{"compound": "TaFe2Pt(100) surface", "space_group": "I-4m2", "system": "3.7 Å thick film", "method": "HSE06 hybrid DFT", "calculated band gap [eV]": 0.00}
{"compound": "Co2HfGe2", "space_group": "Fmmm", "method": "HSE06 hybrid DFT", "cell volume per atom [Å^3/atom]": 14.1}